Formula, Symmetry, Theory, CIE L*, Color coordinate a*, CIE b*, C*
RhCr3V4, "P4/mmm, #123", r²SCAN, 80, 1, -4, 4